HSE06 gives BaSrV<sub>4</sub>N<sub>8</sub> (P-31m, #162) a theoretical band gap of 2.27 eV.

r2SCAN+rVV10 predicts that the (102) facet of BaZnSbF (P4/nmm, #129) has a surface energy of 0.54 J/m².

r2SCAN predicts that Ti<sub>4</sub>GaSn (P-6m2, #187) has a formation energy of -0.40 eV per atom.

Meep, on r2SCAN gives HfGeSe (P4/nmm, #129) (gap: HSE06, wavelength: 365, period: 100, width: 30, height: 225) a wire-grid extinction ratio at 365 nm of 56.9 dB and a wire-grid transmittance at 365 nm of 51 %.

r2SCAN+rVV10 predicts that La4SbTe7 (P-4m2) has a density of 6.88 g/cm³, an energy above competing phases of 1 meV/atom, a cohesive energy of 4.71 eV/atom and a states at Fermi level of 0.16 per eV per atom.

DD-RSH-CAM gives Sc<sub>2</sub>Ti<sub>2</sub>O<sub>7</sub> (Fd-3m, #227) a theoretical band gap of 4.81 eV.

PBEsol predicts that the (105) facet of CaNi<sub>2</sub>Ge<sub>2</sub> (I4/mmm, #139) (nonmagnetic calculation) has a work function of 3.69 eV.

HSE06 predicts that La2O2Se (P-3m1) has a theoretical band gap of 3.38 eV.

r2SCAN+rVV10 gives AcGaN (R-3m, #166) a highest vibration at Γ, without the longitudinal shift of 475 cm⁻¹.

r2SCAN's bands fitted to HSE06's (with spin-orbit coupling) gives CdZnGe<sub>2</sub>P<sub>4</sub> (I-4, #82) a band gap of the bands used, in HSE06 with spin-orbit coupling of 1.83 eV.

Boltzmann equation in r2SCAN predicts that MnCr<sub>2</sub>Se<sub>4</sub> (C2/m, #12) has a share of the lattice thermal conductivity that is tunnelling between modes at 300 K by the Boltzmann equation in r2SCAN of 3.21 % and a mean width of the phonons, as a share of their frequency, at 300 K by the Boltzmann equation in r2SCAN of 1.35 %.

r2SCAN predicts that ZnGaAsS (R3m, #160) has a strongest infrared line of 241 cm⁻¹, a strength of the strongest infrared line of 375 km/mol per formula unit, a strength per volume of all the infrared lines of 12.51 km/mol per Å³, a share of the strongest infrared line in the strength of all of 35 % and a highest vibration at Γ, without the longitudinal shift of 308 cm⁻¹.

r2SCAN gives the (110) facet of La<sub>2</sub>ZnO<sub>4</sub> (Pnma, #62) a surface energy of 0.80 J/m².

r2SCAN predicts that TlZn<sub>3</sub>GaO<sub>6</sub> (R3m, #160) has a density of 7.05 g/cm³, an energy above competing phases of 28 meV/atom and a cohesive energy of 3.93 eV/atom.

r2SCAN gives Sc4GaS3 (Cmmm) a shear modulus of 57 GPa and a Young's modulus of 141 GPa.

HSE06 predicts that NdCuTe<sub>2</sub> (P2<sub>1</sub>/c, #14) (remark: 4f levels left out) has a theoretical least direct gap of 1.17 eV and a theoretical band gap with spin-orbit coupling of 0.94 eV.

r2SCAN+rVV10 predicts that a (116)-oriented surface of PrAg2Sn2 (I4/mmm, no. 139) has a surface energy of 0.97 J/m².

r2SCAN+rVV10 gives Sr2Mn2Sb2O (P63/mmc) a formation energy of -1.36 eV per atom.

r2SCAN, with independent particles gives TaNiP<sub>2</sub> (Pnma, #62) a film's extinction coefficient k at 248 nm of 2.37 and a film's refractive index n at 248 nm of 2.97.

r2SCAN0 predicts that Ba<sub>3</sub>Y<sub>2</sub>O<sub>6</sub> (I4/mmm, #139) has a formation energy of -3.25 eV per atom.

r2SCAN predicts that OsGe (P2<sub>1</sub>3, #198) has a lattice thermal conductivity in its best direction at 300 K by the Boltzmann equation in r2SCAN of 9.07 W/(m K).

r2SCAN+rVV10 gives KNbSe<sub>3</sub> (P2<sub>1</sub>/c, #14) a density of 4.31 g/cm³, an energy above competing phases of 37 meV/atom and a cohesive energy of 4.24 eV/atom.

HSE06 gives HgZnS<sub>2</sub> (R3m, #160) a theoretical least direct gap of 1.39 eV.

G0W0's levels and their symmetry (from r2SCAN, with HSE06's spin-orbit coupling) gives TiRuSi (Pnma) (start: r²SCAN) a margin of the class by G0W0 of 0.38 eV and an inversion energy by G0W0 (negative if inverted) of 0.38 eV.

r2SCAN+rVV10 predicts that Nb<sub>2</sub>CuSi<sub>2</sub> (Immm, #71) has a net magnetic moment of 0.00 μB per atom.

r2SCAN predicts that Hg2GeSiAs4 (I-4) has a density of 6.72 g/cm³, an energy above competing phases of 43 meV/atom, a cohesive energy of 2.64 eV/atom and a states at Fermi level of 0.00 per eV per atom.

r2SCAN predicts that Sr<sub>4</sub>Zn<sub>3</sub>Si<sub>5</sub> (P6<sub>3</sub>/mmc, #194) has a net magnetic moment of 0.00 μB per atom.

r2SCAN predicts that Zn3MoN4 (Pmn21) has a lattice thermal conductivity along a at 300 K by the Boltzmann equation in r2SCAN of 30.18 W/(m K), a lattice thermal conductivity along b at 300 K by the Boltzmann equation in r2SCAN of 28.91 W/(m K), a lattice thermal conductivity along c at 300 K by the Boltzmann equation in r2SCAN of 35.16 W/(m K), a free path beyond which half of the heat is carried at 300 K by the Boltzmann equation in r2SCAN of 219.4 nm, a mean lattice thermal conductivity with one isotope of each element at 300 K by the Boltzmann equation in r2SCAN of 33.74 W/(m K) and a share of the heat-carrying phonons' scattering that is by four-phonon collisions at 300 K by the Boltzmann equation in r2SCAN of 6.9 %.

the Boltzmann equation for a metal (on r2SCAN's electron-phonon coupling, with PBEsol's spin-orbit correction) predicts that VW (Cmmm, #65) has a mean free path of electrons at 300 K in r2SCAN, with any correction for spin-orbit coupling of 7.6 nm, a phonon-limited resistivity at 300 K in r2SCAN, with any correction for spin-orbit coupling of 9.57 μΩ cm, a resistivity at 300 K of a square wire 8 nm wide in r2SCAN, with any correction for spin-orbit coupling of 15.5 μΩ cm, a Drude lifetime of the electrons at 300 K of 10.6 fs, a ratio of the highest to the lowest resistivity by direction in r2SCAN, with any correction for spin-orbit coupling of 1.08 and a phonon-limited resistivity at 300 K along the best direction in r2SCAN, with any correction for spin-orbit coupling of 9.25 μΩ cm.

r2SCAN predicts that the (110) facet of luzonite-type InGa<sub>3</sub>P<sub>4</sub> has a surface energy of 0.83 J/m².

r2SCAN gives gallium tantalate (C2/m, #12) a shear modulus of 71 GPa and a Young's modulus of 191 GPa.

r2SCAN gives MoSn<sub>2</sub> (P6<sub>2</sub>22, #180) a net magnetic moment of 0.00 μB per atom.